{"formula": "ScV2B4C", "sg": "R-3m", "xc": "DFT-r2SCAN", "net spin moment [Bohr magnetons per atom]": 0.00}
{"formula": "PtMg5Y", "sg": "P4/mmm", "xc": "DFT-PBEsol", "net spin moment [Bohr magnetons per atom]": 0.00}